Computed values

HSE06 gives a regular silicon–oxygen bond near the interface of SiO2 on the polar faces of Al0.25Ga0.75N (1.4 Å into the amorphous SiO2 from interface 2, the N face, (000-1), of Al0.25Ga0.75N against SiO2, total charge 0, reaction: Si-O + H2 → Si-H + H-O) (remark: one path at one site in one model; the bonds that change differ from those named; the reactants have a lower arrangement; not checked against measurements) an E_a (forward) of 2.87 eV.
RPBE gives a near-interface O dangling bond (one Si back-bond) in the SiO2/Si(110) system (5.7 Å into the amorphous SiO2 from interface 1, total charge 0, reaction: O-H + H′2 → O-H′ + HH′) (remark: one path at one site in one model; the same calculation in HSE06 missed its lab check) an E_a (forward) of 2.66 eV, a barrier height for the reverse reaction of 2.66 eV and a ΔE = E_final − E_initial of 0.00 eV.
HISS gives a dangling bond on an N atom bonded to three Ga, near the Al2SiO5–GaN(0001) interface (1.1 Å into the GaN from interface 2, the N face, (000-1), of GaN against Al2SiO5, total charge 0, reaction: N-H + H′2 → N-H′ + HH′) (remark: one path at one site in one model; not checked against measurements) an E_a (forward) of 1.66 eV, a barrier height for the reverse reaction of 1.66 eV and a ΔE = E_final − E_initial of 0.00 eV.
r2SCAN predicts that a regular Si-Si bond near the interface of SiO2 on Si0.75Ge0.25(001) strained to Si (1.5 Å into the Si0.75Ge0.25 from interface 1, total charge 0, reaction: Si-Si + H2O → Si-OH + H-Si) (remark: one path at one site in one model; a route with other bond changes is lower; HSE06 and r2SCAN have different tops; not checked against measurements) has an E_a (forward) of 3.28 eV and a barrier height for the reverse reaction of 3.31 eV.
HSE06 predicts that oxygen vacancy (V_O) in the vicinity of the HfO2/Si(001) interface (1.0 Å into the amorphous HfO2 from interface 2, the lower (001) face of Si against HfO2, total charge +1, reaction: H in the O vacancy → the vacancy + H on a nearby anion) (remark: one path at one site in one model; not checked against measurements) has an E_a (forward) of 1.52 eV, a barrier height for the reverse reaction of 0.75 eV and a ΔE = E_final − E_initial of 0.76 eV.
HISS gives Si DB with Si_2O backbonding near the HfSiO4/Si(001) interface (0.6 Å into the Si from interface 2, the lower (001) face of Si against HfSiO4, total charge 0, reaction: Si-H → H in one of that atom's back bonds) (remark: one path at one site in one model; the same calculation in HSE06 missed its lab check) an E_a (forward) of 2.30 eV, a barrier height for the reverse reaction of 0.18 eV and a ΔE = E_final − E_initial of 2.12 eV.
RPBE gives a Ga dangling bond (backed by two As and one O) near the interface of Al2O3 on cation-terminated In0.5Ga0.5As(001) (0.5 Å into the In0.5Ga0.5As from interface 2, the lower cation-terminated (001) face of In0.5Ga0.5As against Al2O3, total charge 0, reaction: Ga-H → bare Ga + H on a nearby anion) (remark: one path at one site in one model; not checked against measurements) an E_a (forward) of 0.88 eV.
HISS predicts that an O vacancy near the SiO2/4H-SiC interface on the polar basal-plane faces (2.6 Å into the amorphous SiO2 from interface 2, the C face, (000-1), of 4H-SiC against SiO2, total charge 0, reaction: Si-Si + H2O → Si-OH + H-Si) (remark: one path at one site in one model; an end point may not be fully relaxed; the top is that of the reactants' approach, before the bond breaks; the reactants have a lower arrangement; the bond breaks after this top; not checked against measurements) has an E_a (forward) of 0.69 eV.